Calculations on the calcium–vacancy complex (Ca_Ga–V_N) in gallium(III) nitride (most stable configuration of each charge state) with r2SCAN (remark: not checked against measurements) yield a (+/0) defect level above the top of the valence band of 0.34 eV, a dε(+1/0)/dP, referenced to the VBM of -27 meV/GPa and a pressure coefficient of EC − ε(+1/0) of 63 meV/GPa.
With HSE06, we obtain for a beryllium substitutional on titanium (Be_Ti) in cubic strontium titanium oxide (remark: the host's gap is unsure) a (2+/2−) defect level above the top of the valence band of 1.09 eV and a (2+/2−) defect level below the bottom of the conduction band of 2.24 eV.
Calculations on Hf on Ga's site in zinc-blende GaP (F-43m) (net spin 1 μB at charge 0 and 2 μB at charge -1) with r2SCAN (remark: this method missed its lab check) yield a (0/−) defect level above the top of the valence band of 1.73 eV and a (0/−) defect level below the bottom of the conduction band of 0.12 eV.
With HSE06, we obtain for the fluorine–scandium complex (F_O–Sc_Hf) in monoclinic hafnium dioxide (P2_1/c) (most stable configuration of each charge state) (remark: not checked against measurements) a (+/0) defect level above the top of the valence band of 0.24 eV, a dε(+1/0)/dP, referenced to the VBM of -4 meV/GPa and a pressure coefficient of EC − ε(+1/0) of 4 meV/GPa.
With HSE06, we obtain for a palladium interstitial (Pd_i) in cubic boron phosphide (remark: a lower state may be missing; less sure for a partly filled d or f shell; this method missed its lab check) a (+/0) defect level above the top of the valence band of 0.17 eV and a (+/0) defect level below the bottom of the conduction band of 1.79 eV.
Calculations on amorphous GeSe with one added Mo atom (mean of per-cell minimum-energy sites) with r2SCAN (remark: not checked against measurements; a learned potential made the glass; inside a band) yield a (3+/2+) defect level above the top of the valence band of -0.02 eV.
With HISS, we obtain for the fluorine–hydrogen complex (F_O–H_i) in ordered Hf0.5Zr0.5O2 (Pc) (O site, 1 Hf + 2 Zr neighbours at a mean 2.11 Å, net moment 0 μB at charge 0 and 1 μB at charge -1) (remark: one charge is never the lowest (negative U); this method missed its lab check) a (0/−) defect level above the top of the valence band of 5.80 eV and a (0/−) defect level below the bottom of the conduction band of 0.69 eV.
Calculations on a sodium substitutional on germanium (Na_Ge) in ordered GeSe0.25S0.75 (P-1) (ordered alloy, Wyckoff position 2i, coordinated by 3 S at an average distance of 2.44 Å) with DD-RSH-CAM + a hydrogenic model with r2SCAN's band mass (remark: this method missed its lab check) yield a (0/−) defect level above the top of the valence band of 0.04 eV and a (0/−) defect level below the bottom of the conduction band of 1.53 eV.
With G₀W₀@r2SCAN + r2SCAN relaxation energies, we obtain for interstitial Ta in BN (F-43m) (remark: a lower state may be missing; not converged with the cell's size; spin-orbit coupling matters here, and is left out; less sure for a partly filled d or f shell; the host's gap may be too narrow; the guest may have taken a host atom's site; not checked against measurements) a (+/0) defect level above the top of the valence band of 4.03 eV and a (0/−) defect level above the top of the valence band of 5.94 eV.
With DD-r2SCAN, we obtain for N on O's site next to Zn on Al's site in alpha-Al2O3 (R-3c) (in its lowest form at each charge) (remark: not checked against measurements) a (0/−) defect level above the top of the valence band of 3.10 eV, a dε(0/-1)/dP, referenced to the VBM of 0 meV/GPa and a pressure coefficient of EC − ε(0/-1) of 51 meV/GPa.
Calculations on a silver interstitial (Ag_i) in magnesium aluminum oxide spinel with G₀W₀@r2SCAN + r2SCAN relaxation energies (remark: a lower state may be missing; less sure for a partly filled d or f shell; the host's gap may be too narrow; not converged with the cell's size; not checked against measurements) yield a (2+/+) defect level above the top of the valence band of 1.92 eV and a (+/−) defect level above the top of the valence band of 7.37 eV.
Calculations on amorphous Al2O3 with one added Ta atom (mean of per-cell minimum-energy sites) with PBEsol on r2SCAN geometries (remark: not checked against measurements; a learned potential made the glass; this method may prefer other sites) yield a (2+/+) defect level above the top of the valence band of 3.10 eV and a (+/0) defect level above the top of the valence band of 3.24 eV.
With r2SCAN+rVV10 on r2SCAN geometries, we obtain for an extra Ru atom in hydrogenated amorphous silicon carbonitride (SiCN:H) with 21% H (mean over cells' lowest sites) (remark: not checked against measurements; the glass is a bond-switching model; charge or spin leaves the guest in some cells; an electronic state is unsure; the guest binds to a flaw of the glass in some cells) a (+/0) defect level above the top of the valence band of 0.41 eV.
Calculations on a sodium interstitial (Na_i) in ordered AlSb0.125As0.875 (F-43m) (chemically ordered alloy) with HSE06 + a hydrogenic model with r2SCAN's band mass (remark: a lower state may be missing; this method missed its lab check) yield a (+/0) defect level above the top of the valence band of 1.63 eV and a (+/0) defect level below the bottom of the conduction band of 0.03 eV.
Experimentally, Si (Fd-3m) has a defect level above the valence band of 0.17 eV (single crystal, for Ni, donor, substitutional, DLTS). With HSE06, we obtain for Ni on Si's site in diamond cubic Si (Fd-3m) (remark: less sure for a partly filled d or f shell; this method missed its lab check) a (+/0) defect level above the top of the valence band of 0.21 eV and a (+/0) defect level below the bottom of the conduction band of 0.94 eV.
With r2SCAN+rVV10 with HSE06 band edges, we obtain for an argon interstitial (Ar_i) in ordered Mg0.5Zn0.5Se (P-4m2) (chemically ordered alloy) (remark: the carriers may be the host's own; a lower state may be missing; the host's gap may be too narrow) a (2+/0) defect level above the top of the valence band of 0.66 eV and a (2+/0) defect level below the bottom of the conduction band of 2.28 eV.
Calculations on Ni on Dy's site in Dy2O3 (Ia-3) (on the 8a site with 6 O neighbours at a mean 2.28 Å) with HSE06 (remark: less sure for a partly filled d or f shell; the host's gap may be too narrow; this method missed its lab check) yield a (+/0) defect level above the top of the valence band of 1.15 eV, a (+/0) defect level below the bottom of the conduction band of 4.31 eV, a (0/−) defect level above the top of the valence band of 1.43 eV, a (0/−) defect level below the bottom of the conduction band of 4.03 eV, a (−/2−) defect level above the top of the valence band of 5.04 eV and a (−/2−) defect level below the bottom of the conduction band of 0.42 eV.
Calculations on interstitial Ta in cubic La2O3 (Ia-3) with G₀W₀@r2SCAN + r2SCAN relaxation energies (remark: a lower state may be missing; spin-orbit coupling matters here, and is left out; less sure for a partly filled d or f shell; r2SCAN misplaces the host's 4f levels; a charge may not be stable; the host's gap may be too narrow; a doubtful quasiparticle; not converged with the cell's size; not checked against measurements) yield a (0/−) defect level above the top of the valence band of 4.69 eV.
Calculations on an extra W atom in hydrogenated amorphous silicon carbonitride (SiCN:H) with 21% H (mean over cells' lowest sites) with PBEsol on r2SCAN geometries (remark: not checked against measurements; the glass is a bond-switching model; the guest binds to a flaw of the glass in some cells; inside a band) yield a (4+/3+) defect level above the top of the valence band of -0.76 eV and a (3+/2+) defect level above the top of the valence band of -0.33 eV.
Calculations on an yttrium substitutional on tin (Y_Sn) in inverse spinel zinc orthostannate (P4_122) with DD-RSH-CAM (remark: the host's gap may be too wide; this method missed its lab check) yield a (+/−) defect level above the top of the valence band of 1.89 eV and a (+/−) defect level below the bottom of the conduction band of 2.88 eV.
With DD-r2SCAN, we obtain for Ga on Ge's site next to Ga on Ge's site in rutile GeO2 (P42/mnm) (in its lowest form at each charge) (remark: the pair may not be bound; not checked against measurements) a (−/2−) defect level above the top of the valence band of 1.47 eV, a dε(-1/-2)/dP, referenced to the VBM of 2 meV/GPa and a pressure coefficient of EC − ε(-1/-2) of 50 meV/GPa.
Calculations on Al on Zn's site next to Cu on Zn's site in wurtzite ZnO (P63mc) (in its lowest form at each charge) with HSE06 (remark: its two charges lie on unlike sites or axes; not checked against measurements) yield a (+/0) defect level above the top of the valence band of 2.32 eV, a dε(+1/0)/dP, referenced to the VBM of 4 meV/GPa and a pressure coefficient of EC − ε(+1/0) of 12 meV/GPa.
Calculations on Re on Al's site in Al2SbAs (P-4m2) (an ordered alloy) with DD-RSH-CAM (remark: spin-orbit coupling matters here, and is left out; less sure for a partly filled d or f shell) yield a (+/0) defect level above the top of the valence band of 0.48 eV and a (+/0) defect level below the bottom of the conduction band of 0.94 eV.
With r2SCAN, we obtain for Mg on Si's site next to interstitial H in β-Si3N4 (P63/m) (in its lowest form at each charge) (remark: not checked against measurements) a (0/−) defect level above the top of the valence band of 0.24 eV, a dε(0/-1)/dP, referenced to the VBM of 1 meV/GPa and a pressure coefficient of EC − ε(0/-1) of 14 meV/GPa.
With DD-r2SCAN, we obtain for the scandium–scandium complex (Sc_Si–Sc_Si) in 4H-silicon carbide (Si_k–Si_k site pair, M(q = 0) = 0 μ_B, M(q = -1) = 1 μ_B, with the q = -1 state metastable) (remark: the spin is unsure; may be a broken-symmetry spin state) a (0/−) defect level above the top of the valence band of 0.69 eV and a (0/−) defect level below the bottom of the conduction band of 2.81 eV.
Calculations on Bi on Zn's site in zinc-blende ZnS (F-43m) with G₀W₀@r2SCAN + r2SCAN relaxation energies (remark: spin-orbit coupling matters here, and is left out; the host's gap may be too narrow; not converged with the cell's size; not checked against measurements) yield a (+/0) defect level above the top of the valence band of 2.71 eV and a (0/−) defect level above the top of the valence band of 3.40 eV.
Calculations on a copper substitutional on bismuth (Cu_Bi) in orthorhombic SBT (Cmc2_1) with HSE06 (remark: less sure for a partly filled d or f shell; a charge may not be stable; the host's gap is unsure; this method missed its lab check) yield a (−/2−) defect level above the top of the valence band of 3.26 eV and a (−/2−) defect level below the bottom of the conduction band of 0.50 eV.
With r2SCAN, we obtain for the carbon–copper complex (C_O–Cu_i) in alpha-quartz silicon dioxide (most stable configuration of each charge state) (remark: not checked against measurements) a (0/−) defect level above the top of the valence band of 4.57 eV, a dε(0/-1)/dP, referenced to the VBM of 6 meV/GPa and a pressure coefficient of EC − ε(0/-1) of 87 meV/GPa.
With DD-r2SCAN, we obtain for the silicon–vacancy complex (Si_Ga–V_In) in IGZO (P2/m) (cation-ordered structure, In site coordinated by 6 O, average distance 2.19 Å, total magnetic moment 1 μB for q = -1 and 0 μB for q = -2) a (−/2−) defect level above the top of the valence band of 1.93 eV and a (−/2−) defect level below the bottom of the conduction band of 2.16 eV.
Calculations on Rh on Ca's site in CaF2 (Fm-3m) with DD-RSH-CAM (remark: less sure for a partly filled d or f shell; a charge may not be stable; the host's gap may be too wide) yield a (2−/3−) defect level above the top of the valence band of 12.22 eV, a (2−/3−) defect level below the bottom of the conduction band of 1.12 eV, a (3−/4−) defect level above the top of the valence band of 12.26 eV and a (3−/4−) defect level below the bottom of the conduction band of 1.09 eV.
Calculations on Sn adatom on free-standing monolayer black phosphorus with rev-vdW-DF2 (remark: such values missed their lab check) yield a (+/0) defect level above the top of the valence band of 0.19 eV, a (+/0) defect level below the bottom of the conduction band of 0.60 eV and a (+1/0) charge transition level relative to the vacuum level of -4.97 eV.
Calculations on an iron substitutional on lithium (Fe_Li) in trigonal LN with r2SCAN with HSE06 band edges (remark: less sure for a partly filled d or f shell; a lower state may be missing; an unsure finite-size correction; the carriers may be the host's own; a charge may not be stable; the host's gap is unsure; this method missed its lab check) yield a (7+/5+) defect level above the top of the valence band of 0.49 eV and a (7+/5+) defect level below the bottom of the conduction band of 4.54 eV.